Calculated properties

[WC] inverse perovskite Sc3InN, at 4.5 GPa: DOS within ~0.2 eV of E_F = 0.442 states/eV per atom
[LAK] ZrSc3N4 (Pm-3m): DOS within ~0.2 eV of E_F = 0.138 states/eV per atom
[r2SCAN+SOC] CaAu2Sn7 (I4/mmm), +0.75% uniaxial strain along [001]: DOS within ~0.2 eV of E_F = 0.422 states/eV per atom
[AM05] CoNi2Zn (P4/mmm): DOS within ~0.2 eV of E_F = 1.410 states/eV per atom, ⟨v_F⟩ = 1.890 10⁵ m/s, spin polarisation near the Fermi level = -74.55 %, largest atomic spin magnetic moment = 1.435 Bohr magnetons